scheelite-type CaMoO4 [I4_1/a, no. 88] was studied in Boltzmann equation in r2SCAN, where its Wigner coherence term as a fraction of the total lattice thermal conductivity at room temperature (r2SCAN, Boltzmann transport) equals 10.90 %, its ratio of largest to smallest principal lattice thermal conductivity at room temperature from the phonon Boltzmann equation at the r²SCAN level equals 1.09, its r2SCAN phonon thermal conductivity κph in the direction of poorest heat conduction at room temperature equals 3.29 W m⁻¹ K⁻¹, its mean relative spectral width of the phonon modes at room temperature from Boltzmann transport theory at the r²SCAN level equals 2.43 % and its directionally averaged lattice thermal conductivity κL at room temperature from the r2SCAN phonon BTE equals 3.49 W m⁻¹ K⁻¹. In experiments on it, the thermal conductivity is 0.04 W/(cm K) (scheelite, single crystal).

rhombohedral Ti4V3 [R-3m, no. 166] was studied in DFT-PBEsol, where its mean atomic volume equals 14.9 Å3/atom.

Within DFT (r2SCAN), BaMg2O3 [C2/m] is found to have a total magnetic moment per atom of 0.00 μB per atom.

Within DFT (r2SCAN), monoclinic Li3Ba2NbN4 [C2/c, no. 15] is found to have a density of 4.79 g/cc, a ΔE vs. competing phases of 4 meV atom⁻¹ and a cohesion energy of 4.43 eV/atom.

The (011) facet of orthorhombic Sc5Ir2Ga5 [Immm, no. 71] was studied in DFT (r2SCAN), where its work function equals 3.27 eV.

cubic Sc3NbO [Pm-3m, no. 221] was studied in DFT (r2SCAN), where its shear modulus G equals 51 GPa and its tensile modulus equals 132 GPa.

orthorhombic Hf2CuSi4 [Cmcm, no. 63] was studied in DFT (r2SCAN), where its shear modulus G equals 101 GPa and its tensile modulus equals 244 GPa.

orthorhombic SrZrO3 [Pnma, no. 62] (temperature: 300) was studied in DFT-PBEsol, where its largest principal value of the PBEsol BTE lattice thermal conductivity tensor at room temperature equals 3.64 W m⁻¹ K⁻¹, its average lattice thermal conductivity of the isotopically pure crystal at room temperature (BTE, PBEsol) equals 3.51 W m⁻¹ K⁻¹, its four-phonon scattering fraction for heat-carrying phonons at room temperature (BTE, PBEsol) equals 11.1 %, its thermal-conductivity-weighted median phonon mean free path Λ50 at room temperature (Boltzmann transport, PBEsol) equals 20.3 nm, its a-axis lattice thermal conductivity at room temperature (BTE, PBEsol) equals 3.42 W m⁻¹ K⁻¹ and its κL along b at room temperature (BTE, PBEsol) equals 3.64 W m⁻¹ K⁻¹. When it is measured, the thermal conductivity is 0.0226 W/(cm K), or 2.26 W/(m K) (ceramic, 298.2 K, 88% dense).